Computed values

Crystal & Case & Theory & Remark & Result \\
\hline
adsorbate-free GaAs(110) & reaction Te (adatom) + As (top layer) → Te (top layer) + As (adatom) (an adatom's exchange into the top layer), periodic surface cell, 1.35 nm² & HSE06-D3(BJ)//r2SCAN+rVV10 & not checked against measurements; a spin crossing wasn't calculated; its electronic state is in doubt & energy barrier 0.98 eV; reverse activation energy 0.87 eV \\
hydrogen-passivated silicon (111) surface & reaction Ge2H6(g) + H* → GeH3* + GeH4(g) (exchange with a surface group; the molecule's Ge atom gives one of its own H atoms to the leaving group, and takes the surface's) at a surface Si atom, periodic surface cell, 1.15 nm² & HSE06-D3(BJ)//r2SCAN+rVV10 & not checked against measurements; the saddle covers only part of the step & activation energy with respect to the adsorbed reactant 1.55 eV; relative energy of the transition state (zero = separated reactants) 1.19 eV; reverse barrier height with respect to the products in their adsorbed state 1.73 eV; energetic span δE, max(E_j − E_i) with state j after state i, desorption included 1.55 eV \\
bare cubic TaN(100), distorted & reaction MoO2Cl2 → MoO2Cl* + Cl*, simulation cell cross-section 1.54 nm² & optB88-vdW//r2SCAN+rVV10 & r2SCAN+rVV10 missed its lab check on barriers; a higher saddle may lie on the way; a structure isn't fully relaxed; its electronic state is in doubt; the ideal slab's distortion is peculiar to this cell; the saddle may be that of another motion & energy barrier with respect to the adsorbed state 0.91 eV; ΔE_TS (vs. separated reactants) -5.08 eV \\
β-Si₃N₄(0001) with 6.0 OH/nm² and 6.0 NH/nm² & reaction MoF6 → MoF5* + F* (opening one of the surface's Si-N bonds), simulation cell cross-section 1.50 nm² & HSE06-D3(BJ)//r2SCAN+rVV10 & r2SCAN+rVV10 missed its lab check on barriers; a lower path may exist; includes a surface proton's move; other bonds change too; the slab has a lower form & energy barrier with respect to the adsorbed state 3.02 eV \\
otherwise H-covered Si(001)-2×1 & reaction Si3H8(g) → Si2H5* + SiH3* (dissociative adsorption; Si2H5 goes to the Si atom and SiH3 to the Ge atom) at neighbouring atoms of two dimers in one row (bare Si and bare Ge), 2.36 nm² cell & RPBE//r2SCAN+rVV10 & r2SCAN+rVV10 missed its lab check on barriers; a lower path may exist & activation energy with respect to the adsorbed reactant 0.41 eV; relative energy of the transition state (zero = separated reactants) 0.47 eV; reverse activation energy 2.04 eV; ΔE‡_overall, largest rise from any state to a subsequent one 0.47 eV \\
otherwise H-covered GaN(0001) & reaction CH3* + H* → CH4(g) (recombinative desorption) at two neighbouring top atoms (B-CH3 and Ga-H), H on three top atoms in four, 1.05 nm² cell & rev-vdW-DF2//r2SCAN+rVV10 & r2SCAN+rVV10 missed its lab check on barriers & activation energy from an intermediate 2.18 eV; reverse barrier from an intermediate 2.45 eV \\
otherwise H-terminated Ge(001)-(2×1) & reaction Cl* + H* → HCl(g) (recombinative desorption) at the two atoms of one dimer (Ge-Cl and Ge-H), periodic surface cell, 2.56 nm² & RPBE//r2SCAN+rVV10 & r2SCAN+rVV10 missed its lab check on barriers; a lower path may exist; no saddle was found & energy barrier 1.44 eV \\
amorphous HfO₂ film surface with an areal OH density of 6.7/nm² & reaction O-H* + benzaldehyde → O-(benzaldehyde·H)*, simulation cell cross-section 1.19 nm² & HSE06-D3(BJ)//r2SCAN+rVV10 & r2SCAN+rVV10 missed its lab check on barriers; one patch of a glass that a learned potential made & energy barrier with respect to the adsorbed state 1.20 eV; ΔE_TS (vs. separated reactants) -0.27 eV \\
hydrogenated amorphous silicon carbonitride (a-SiCN:H, 21 at.% H, Si₄₆N₃₂C₂₆H₂₈ cell) & reaction Si-N + H2O → Si-OH + H-N of one molecule with one Si-N bond, for the bond with the lowest-energy transition state found & PBE0-D3(BJ) on r2SCAN+rVV10 geometries & barely checked against measurements; the glass is a bond-switching model; this glass's gap and easiest reactions may be those of defects; probably about 0.2 eV too low, to judge by coupled cluster on molecules & E_TS − E(lowest state of the molecule beside the bond) 0.44 eV \\
amorphous Al₂O₃ film surface with an areal OH density of 7.2/nm² & reaction PCl3 → PCl2* + Cl*, simulation cell cross-section 1.11 nm² & ωB97M-V//r2SCAN+rVV10 & r2SCAN+rVV10 missed its lab check on barriers; a lower path may exist; includes a surface proton's move; one patch of a glass that a learned potential made; the slab has a lower form & energy barrier with respect to the adsorbed state 1.24 eV \\
a-CaMgSi₂O₆ & reaction Si-O + H2O → Si-OH + H-O of one molecule with one Si-O bond, averaged over 3 representative bonds & rev-vdW-DF2 on r2SCAN+rVV10 geometries & barely checked against measurements; a learned potential made the glass; probably about 0.2 eV too low, to judge by coupled cluster on molecules; the search is unsure in glasses with a metal; at some sites the attacked bond doesn't fully break; includes the molecule's move from another atom, where it may react more easily; at some sites a higher saddle may lie on the way & E_TS − E(lowest state of the molecule beside the bond) 1.13 eV \\
SiOCH model surface of methylated a-SiO₂ (2.8 Si-CH₃/nm², 1.4 OH/nm²) & reaction O-H* + PCl3 → O-PCl2* + HCl, simulation cell cross-section 1.45 nm² & optB88-vdW//r2SCAN+rVV10 & r2SCAN+rVV10 missed its lab check on barriers; one patch of a glass that a learned potential made; the slab may have a lower form & energy barrier with respect to the adsorbed state 1.38 eV; ΔE_TS (vs. separated reactants) 0.68 eV \\